First-principles data

Compound & Space group & Case & Functional & Remark & Result & experiment \\
\hline
ZnO with 4.17% cation-site La doping compensated by 2.08% cation-site vacancies in the layered-hexagonal (h-BN-type) phase, layers held planar & - & stress-free, one quasi-random Zn45La2O48 cell & DFT-LDA & not checked against measurements & lattice constant a 3.392 Å; lattice constant c 4.446 Å & - \\
Pca2₁ Hf$_{0.5}$Zr$_{0.5}$O$_{2}$ with 18.8% Tb on cation sites, compensated by vacancies on 4.69% of O sites & - & stress-free, one quasi-random Hf13Zr13Tb6O61 cell & r2SCAN+rVV10 & not checked against measurements; the polar phase is strongly distorted; a more distorted form of the stress-free polar phase is lower & lattice constant a 5.246 Å; lattice constant b 5.136 Å; lattice constant c 5.144 Å & - \\
wurtzite GaN with Ca on 4.17% of the cation sites and Ge on 4.17% of the cation sites & - & stress-free, one quasi-random Ga44Ca2Ge2N48 cell & r2SCAN meta-GGA & not checked against measurements & lattice constant a 3.205 Å; lattice constant c 5.210 Å & - \\
layered hexagonal (held flat) AlN with Mg on 16.7% of the cation sites and Hf on 16.7% of the cation sites & - & clamped to the wurtzite phase's (0001) plane at -3% biaxial strain, one quasi-random Al32Mg8Hf8N48 cell & r2SCAN meta-GGA & not checked against measurements & lattice constant a 3.142 Å; lattice constant c 4.749 Å & - \\
Zn$_{0.67}$Mg$_{0.33}$O with 4.17% cation-site La doping compensated by 2.08% cation-site vacancies in the layered-hexagonal (h-BN-type) phase, layers held planar & - & stress-free, one quasi-random Zn29Mg16La2O48 cell & r2SCAN meta-GGA & not checked against measurements & lattice constant a 3.479 Å; lattice constant c 4.404 Å & - \\
(P, N) co-doped anatase TiO$_{2}$ (1 P_Ti + 1 N_O in 16 f.u.) & - & lowest arrangement found, stress-free, space group P1, the ideal anatase cell's axes a ≤ b & DFT (PBEsol) & not checked against measurements & lattice constant a 3.737 Å; lattice constant b 3.793 Å; lattice constant c 9.634 Å; volume per formula unit 34.14 Å³; largest deviation of a cell angle from 90° 0.2 degrees & - \\
ZnS:Cd (4.17 cat%), layered hexagonal structure with the layers fixed flat & - & stress-free, one quasi-random Zn46Cd2S48 cell & DFT-LDA & not checked against measurements & lattice constant a 3.921 Å; lattice constant c 5.612 Å & - \\
P-doped anatase TiO$_{2}$ (4 P on Ti sites and 1 Ti vacancy per 12 formula units) & - & lowest arrangement found, stress-free, space group P1, the ideal anatase cell's axes a ≤ b & DFT (PBEsol) & not checked against measurements; the anatase cell is partly reconstructed & lattice constant a 3.527 Å; lattice constant b 3.782 Å; lattice constant c 10.378 Å; volume per formula unit 34.53 Å³; largest deviation of a cell angle from 90° 2.9 degrees & - \\
ZnO:Be (25 cat%), layered hexagonal structure with the layers fixed flat & - & clamped to the wurtzite phase's (0001) plane at -2% biaxial strain, one quasi-random Zn36Be12O48 cell & DFT (PBEsol) & not checked against measurements & lattice constant a 3.030 Å; lattice constant c 5.538 Å & - \\
rutile-phase TiO$_{2}$ containing 1 Sc and 1 Sb in place of Ti atoms per 16 formula units & - & lowest arrangement found, stress-free, space group Fmm2, the ideal rutile cell's axes a ≤ b & DFT (PBEsol) & not checked against measurements & lattice constant a 4.613 Å; lattice constant b 4.613 Å; lattice constant c 2.973 Å; volume per formula unit 31.63 Å³; largest deviation of a cell angle from 90° 0.1 degrees & - \\
ZnS & F-43m & - & DFT (PBEsol) & - & lattice constant a 5.360 Å & a = 5.41 Å (cubic, 300 K) \\
NaCl-type ZnO with Ti on 4.17% of cation sites, compensated by 4.17% cation-site vacancies & - & stress-free, one quasi-random Zn44Ti2O48 cell & r2SCAN+rVV10 & not checked against measurements & lattice constant a 4.247 Å & - \\